Q: What does DFT (r2SCAN) give for an O atom (bonded to 3 In; 3.99 Å from the defect) at an O vacancy (charge +2; the missing O was bonded to 3 In and 1 Ga; nearest metals In at 2.2 Å, Ga at 2.2 Å, In at 2.3 Å, In at 2.5 Å and In at 3.3 Å) in amorphous In-Ga oxide (In:Ga = 3:1) (remark: such values missed their lab check; a learned potential made the glass; the structure isn't a minimum in HSE06)?
A: The ¹⁷O QCC (C_Q) is 5.03 MHz and the asymmetry η_Q of the quadrupole coupling tensor is 0.62.

Q: What does r2SCAN+rVV10 give for the reaction O-TaCl4* + H2O → O-TaCl3(OH)* + HCl (co-reactant's ligand exchange; following O-H* + TaCl5 → O-TaCl4* + HCl; the grafted Ta is bonded to one O and two OH of the surface) on hydroxylated α-Al2O3(0001), with 15.3 bridging OH per nm² (1.37 nm² cell)?
A: The length of the newly formed Ta–O bond in the product is 1.92 Å.

Task: estimate the harmonic transition-state theory on optB88-vdW//rev-vdW-DF2 result for the step in which adsorbed AlH(CH3)2Cl and adsorbed RuCl3 react to give adsorbed Al(CH3)2Cl and adsorbed RuHCl3 on Al/Ru-terminated RuAl(110) (remark: the same calculation in rev-vdW-DF2 missed its lab check on barriers; an earlier saddle may be higher).
Answer: lg(k_f/s⁻¹) at 200 °C, site-normalised, unit coverages 13.0, lg(k_f/s⁻¹) at 300 °C, site-normalised, unit coverages 13.1, lg(k_f/s⁻¹) at 400 °C, site-normalised, unit coverages 12.9 and log10 of the backward rate constant in site⁻¹ s⁻¹ at 300 °C and unit coverages 6.7

Task: estimate the HSE06 on r2SCAN geometries result for an O atom (bonded to 1 In and 3 Zn; 2.94 Å from the defect) at interstitial H (charge -1; as H on metal; nearest metals In at 1.8 Å, Zn at 2.5 Å, Zn at 2.6 Å, Zn at 2.7 Å and Zn at 3.2 Å) in amorphous oxide of In and Zn in the atomic ratio 1:3 (remark: such values missed their lab check; a learned potential made the glass; usually not the lowest form at this charge).
Answer: ¹⁷O QCC (C_Q) -2.23 MHz

Q: What does DFT-PBEsol give for the band of the twist of CH2 bonded to two C (mixed with the twist of CH2 bonded to C and Si; one mode per cell) at the reacting site after the step N-H* + Si(nPr)(OMe)3 → N-Si(nPr)(OMe)2* + MeOH on (0001) surface of β-Si3N4 bearing 6.0 NH2 and 6.0 NH per square nanometer (1.5 nm² surface cell) (remark: not checked against measurements; the product may have lower forms)?
A: The IR intensity per cell from the dynamic dipole normal to the surface is 0.3 km/mol.

Task: estimate the r2SCAN+rVV10 result for the band of the N-C stretch of CH3 bonded to N (mixed with the C-C stretch of CH3 bonded to C; 3 modes per cell) at the reacting site after the step Si-H* + Hf(NEtMe)4 → Si-Hf(NEtMe)3* + HNEtMe on hydrogen-covered (100) face of Si0.5Ge0.5 (2×1 phase, one H bound to each dimer atom) (1.2 nm² surface cell) (remark: one random arrangement of the alloy; the product may have lower forms).
Answer: ω_harm (intensity-weighted mean) 990 cm^-1

Q: What does DD-r2SCAN give for boron at the gallium position adjacent to iron at the gallium position in wurtzite gallium mononitride (lowest-energy configuration for each charge state) (remark: not checked against measurements)?
A: The V_rel (q = +1, E_F = VBM) is -6.1 Å^3, the relaxation volume ΔV_rel of the +1 charge state, Fermi energy at the conduction band edge is -0.1 Å^3, the ∂E^f/∂ε_biax, (001) plane, tensile ε > 0, q = +1, E_F = VBM is 57 meV/%, the rate of change of the formation energy with uniaxial-stress tensile strain along [100], q = +1, Fermi energy at the valence band edge, lowest value over orientations is -14 meV/% and the max. dE_f/dε over orientations (uniaxial stress ∥ [100], tensile ε > 0, q = +1, E_F = E_VBM) is 73 meV/%.

Task: estimate the r2SCAN+rVV10 result for the reaction O-Zr(NEtMe)3* + H2 → O-ZrH(NEtMe)2* + HNEtMe (co-reactant's ligand exchange; following O-H* + Zr(NEtMe)4 → O-Zr(NEtMe)3* + HNEtMe; the grafted Zr is bonded to one O and one OH of the surface) on α-cristobalite SiO2(101) with a single-silanol density of 4.9 nm⁻² (cell area 1.63 nm²).
Answer: E_HOMO (slab, vs. vacuum, before reaction) -4.76 eV, vacuum-referenced LUMO level of the slab prior to the reaction -1.18 eV and outward dipole moment of the cell at the transition state relative to the unreacted surface -0.09 e Å

Q: What does r2SCAN on HSE06 geometries give for In on Si's site next to S on Si's site in diamond cubic Si (Fd-3m) (charge 0, spin 1/2, about C3v symmetry) (remark: probably depends on the cell's size)?
A: The spin population summed over all In atoms is 0.01 electrons, the spin population summed over all S atoms is 0.04 electrons and the spin population summed over all Si atoms is 0.95 electrons.

Q: What does ωB97X-D3(BJ) give for the transition state of the gas-phase protolysis Sc(Me-amd)Cp2 + HCl → Sc(Me-amd)CpCl + CpH (singlet path; Me-amd: N,N'-dimethylacetamidinate)?
A: The H-C distance (forming bond) is 1.42 Å and the H–C Mayer bond order (forming bond) is 0.36.

Task: estimate the HSE06-D3(BJ)//r2SCAN+rVV10 result for the etch step (*C)3Si• + F2(g) → (*C)3SiF + F(g) (the dangling bond taking F from F2) on (0001)-oriented 4H-SiC in which every outermost silicon atom carries one hydrogen atom (cell area 0.98 nm²) (remark: this method missed its lab check on barriers; no saddle was found; on the hexagonally stacked one of this polytype's two terraces; other bonds change too; semilocal DFT tends to lower or remove radicals' barriers).
Answer: effective activation energy E_a,eff (largest rise from any state to any subsequent state, desorption included) 2.13 eV

Q: What does binary-encounter-Bethe (BEB) theory on G0W0 levels//ωB97X-D3(BJ) give for gaseous SeMe(SH) (name: methyl(sulfanyl)selenium) (remark: not checked against measurements)?
A: The total electron-impact ionization cross section Q_ion(10 eV) is 0.309 Å², the total electron-impact ionization cross section Q_ion(12 eV) is 1.19 Å², the total electron-impact ionization cross section Q_ion(15 eV) is 2.87 Å², the total electron-impact ionization cross section Q_ion(20 eV) is 5.80 Å², the total electron-impact ionization cross section Q_ion(30 eV) is 9.53 Å² and the total electron-impact ionization cross section Q_ion(50 eV) is 12.0 Å².

Q: What does r2SCAN+rVV10 give for a free-standing (001) film of 6 cation layers cut from tetragonal (P42/nmc) Hf0.5Zr0.5O2 (indexed on a 3.6 × 3.6 × 5.2 Å cell, Hf and Zr in alternate planes, with 1 HF taken up on each face per 26 Å² cell) (remark: not checked against measurements; the film left that phase as it relaxed, and what it became depends on the search)?
A: The surface excess energy per unit area relative to the parent crystal and gaseous HF at 0 K, averaged over both sides is 0.042 J m⁻².

Task: estimate the B3LYP-D4/C-PCM with no outer waters result for the aqueous species Te(C4H2O6)(OH)4²⁻ (octahedral, singlet, ligand bound by 2 alcohol O; ligand, in any protonation state: L-tartrate).
Answer: bond length from Te to the ligand's alcohol O 2.016 Å, shortest Te–OH bond length 1.949 Å and d_max(Te–OH) 1.964 Å

Q: What does DD-PBE0 on HSE06 geometries give for Os on Ga's site in beta-Ga2O3 (C2/m) (charge +2, spin 3/2, on the Ga site with 6 O at a mean 2.00 Å, about Cs symmetry, nucleus: Os with 6 O at 1.92 to 2.00 Å, part of the defect and with the most spin) (remark: transition-metal guests' couplings missed their lab check; much of the isotropic part may be the PAW potential's error; the PAW potential made test molecules' isotropic parts too large; the orbital term is left out, and may be large; the isotropic part lacks core polarization)?
A: The isotropic hyperfine parameter a of ¹⁸⁹Os is -355 MHz.

Task: estimate the HSE06-D3(BJ)//r2SCAN+rVV10 result for the reaction O-Zr(C5H5)(NMe2)2* + H2O → O-Zr(C5H5)(NMe2)(OH)* + HNMe2 (co-reactant's ligand exchange; following O-H* + ZrCp(NMe2)3 → O-Zr(C5H5)(NMe2)2* + HNMe2; the grafted Zr is bonded to one O and one OH of the surface) on hydroxylated hexagonal La2O3(0001) surface with 10.0 OH/nm² (1.20 nm² supercell) (remark: r2SCAN+rVV10 missed its lab check on barriers; the barrier may be largely the molecule's release from another site).
Answer: ΔE‡ (from the adsorbed state) 0.56 eV, relative energy of the transition state (zero = separated reactants) -0.30 eV and backward barrier from the adsorbed products 0.64 eV